{"compound": "In4GaBi", "space_group": "Immm", "method": "r2SCAN meta-GGA", "density of states at the Fermi level with spin-orbit coupling [per eV per atom]": 0.46}
{"compound": "La2Zn3Al", "space_group": "Imm2", "method": "r2SCAN meta-GGA", "n(La 5d) per atom summed over filled states": 2.5, "centroid of the occupied La 5d PDOS (E_F = 0) [eV]": -1.55, "n(La 4f) per atom summed over filled states": 0.1, "centroid of the occupied La 4f PDOS (E_F = 0) [eV]": -1.16, "n(Zn 3d) per atom summed over filled states": 9.9, "centroid of the occupied Zn 3d PDOS (E_F = 0) [eV]": -7.20}